Computed values

compound & system & theory & remark & result \\
\hline
bare Ru(0001) & reaction [C4H9S]* + AlCl3 → Cl* + [C4H9S]AlCl2* at a full inhibitor layer of butanethiol (bound by BuSH → C4H9S* + ½ H2; 5.7 per nm²), less one molecule per cell,, 1.57 nm² cell, gas at 10 Pa & transition-state theory on rev-vdW-DF2//r2SCAN+rVV10 & not checked against measurements; a higher saddle may lie on the way; an unconfirmed saddle; with estimated vibrations & Arrhenius activation energy Ea with the adsorbed state as initial state, T = 250 °C 0.72 eV; log10 of the first-order rate constant for reaction of the adsorbed species, in s⁻¹, at 250 °C 6.2; decadic logarithm of the reverse reaction rate constant, k in s⁻¹, at 250 °C 12.6; log10 of the forward turnover frequency in s⁻¹ at 250 °C, neglecting the reverse reaction 4.3 \\
PbCl(g) + e⁻ → Pb(g) + Cl⁻(g) & - & ωB97M-V//ωB97X-D3(BJ) & not checked against measurements; an atom's spin-orbit lowering may be too small & thermodynamic threshold energy at 0 K -0.29 eV \\
gaseous ZnEt2(AsH3) & name: (arsine)diethylzinc & ωB97X-D3(BJ) & - & Hirshfeld atomic charge of Zn 0.41 e; charge per ethyl group (Hirshfeld) -0.27 e; Hirshfeld charge on the arsine ligand 0.12 e \\
neutral complex [Cu(C2H4NO2)(H2O)] in water & distorted T-shaped, singlet, ligand bound by 1 amine N and 1 carboxyl O; ligand, in any protonation state: glycinate & B3LYP-D4/C-PCM with no outer waters & - & O–H bond length for the most positively charged H 0.972 Å; zero-point vibrational energy (ZPVE) 247.3 kJ/mol; CN_Cu 3 \\